{"formula": "LiPbSeI", "sg": "R3m", "xc": "DFT-PBEsol", "static dielectric constant ε0": 25.7}
{"formula": "BeO₂", "sg": "Pa3̄", "case": "(001) in-plane biaxial strain of +2%", "xc": "DFT-PBEsol", "static dielectric constant ε0": 17.2}
{"formula": "MgZn₃Se₂STe", "sg": "Cm", "xc": "DFT-PBEsol", "remark": "doubtful", "static dielectric constant ε0": 9.9}
{"formula": "MgCdSi2As4", "sg": "I-4", "case": "+2.4% uniaxial strain along [110]", "xc": "DFT-r2SCAN", "static dielectric constant ε0": 12.4}
{"formula": "BaSi₆N₈O", "sg": "Imm2", "case": "at 6 GPa", "xc": "DFT-PBEsol", "static dielectric constant ε0": 13.3}
{"formula": "Be₂ZnHgS₄", "sg": "P4̄2m", "xc": "DFT-PBEsol", "static dielectric constant ε0": 10.3}
{"formula": "Ba2Cu2STeSe", "sg": "Cm", "xc": "DFT-PBEsol", "remark": "doubtful", "static dielectric constant ε0": 18.3}
{"formula": "Pb₂F₂ClBr", "sg": "P4mm", "xc": "DFT-PBEsol", "static dielectric constant ε0": 40.8}
{"formula": "ScInGaAl₃P₆", "sg": "P3", "xc": "DFT-PBEsol", "static dielectric constant ε0": 12.2}
{"formula": "MgZnGeSe₄", "sg": "I4̄", "xc": "DFT-PBEsol", "static dielectric constant ε0": 10.5}
{"formula": "wurtzite ZnSe", "sg": "P63mc", "case": "-1.5% biaxial strain in the (10-10) plane", "xc": "DFT-r2SCAN", "static dielectric constant ε0": 9.1, "lab value": "unstrained ZnSe (zincblende, F-43m): static permittivity = 9.2"}
{"formula": "Ga3AlPAs3", "sg": "Pmm2", "xc": "DFT-PBEsol", "remark": "doubtful", "static dielectric constant ε0": 13.9}
{"formula": "La₄O₂Te₃S", "sg": "Cm", "xc": "DFT-PBEsol", "remark": "doubtful", "static dielectric constant ε0": 24.3}
{"formula": "YZn₃InO₆", "sg": "R3m", "xc": "DFT-PBEsol", "remark": "doubtful", "static dielectric constant ε0": 15.8}
{"formula": "Mg₂PbSe₄", "sg": "I4̄2m", "xc": "DFT-PBEsol", "remark": "doubtful", "static dielectric constant ε0": 12.2}
{"formula": "HfRhP", "sg": "F4̄3m", "xc": "DFT-PBEsol", "remark": "doubtful", "static dielectric constant ε0": 21.0}